1. ordered MoS1.5Se0.5 (No. 164), Cl-on-Se substitution (ClSe), 1 in every 6 substituted: PBE+D3(BJ) (remark: doubtful) net magnetic moment of the simulation cell (spin only) 0.249 Bohr magnetons, largest single-site spin moment (m_max) 0.056 Bohr magnetons
2. W2Mo2S5Se3 (No. 8), nanosheet, layer count 2: r2SCAN+D3(BJ) cleaving energy 0.48 J m-2